First-principles data

Calculations on Ce2PbH2 in I4/mmm with r²SCAN yield a mean Bader charge (Ce) of 1.41 e, a mean Bader charge (Pb) of -1.42 e and a mean Bader charge (H) of -0.70 e.

Calculations on KH3Cl4 in R-3c with r²SCAN yield a mean Bader charge (K) of 0.89 e, a mean Bader charge (H) of 0.40 e and a mean Bader charge (Cl) of -0.52 e.

Calculations on monoclinic LiNa2As2 in C2/m with r²SCAN yield a mean Bader charge (Na) of 0.82 e, a mean Bader charge (Li) of 0.86 e and a mean Bader charge (As) of -1.25 e.

With r²SCAN, we obtain for monoclinic Zr3Sc2Si4 in P21/c a mean Bader charge (Sc) of 1.52 e, a mean Bader charge (Zr) of 1.25 e and a mean Bader charge (Si) of -1.70 e.